Computed values

Crystal & Symmetry & System & Functional & Remark & Maximum zone-center phonon frequency (no LO-TO splitting) [cm^-1] \\
\hline
Y4SnN2S & P-6m2 & - & PET-MAD-S 1.6 (machine-learned potential) & without LO-TO splitting & 391 \\
Ag2 Cd1 I4 & #121 & (100) biaxial strain, ε = -1.2% & HISS & without LO-TO splitting & 146 \\
Pt1 S6 Sn1 Zr1 & #156 & - & rVV10 & without LO-TO splitting & 339 \\
ordered HfS$_{1.5}$Se$_{0.5}$ & #6 & -2.25% biaxial strain parallel to (100), zero out-of-plane strain & rVV10 & without LO-TO splitting & 322 \\
ordered HgS$_{0.25}$Se$_{0.25}$Te$_{0.5}$ & #156 & - & LDA & without LO-TO splitting & 253 \\
Gd3ScO & Pm-3m & at 3 GPa & HSE06 & not the ground state; without LO-TO splitting & 283 \\
Pb1 Si1 Sn2 & #187 & uniaxial strain ε = -3% along [0001] & PBEsol & without LO-TO splitting & 412 \\
Ag1 In1 S2 & #160 & - & r2SCAN & without LO-TO splitting & 334 \\
Ga1 Ir2 Mg1 & #123 & (100) biaxial strain, ε = -0.75% & PET-OMAD-S (machine-learned potential) & without LO-TO splitting & 367 \\
Al4N3P & P-43m & - & PBEsol & without LO-TO splitting & 566 \\
Al5 As3 Ga1 Sb3 & #156 & - & PET-OMAD-S (machine-learned potential) & without LO-TO splitting & 350 \\
Ba1 Hf1 O8 P2 & #164 & - & r2SCAN+D3(BJ) & without LO-TO splitting & 1216 \\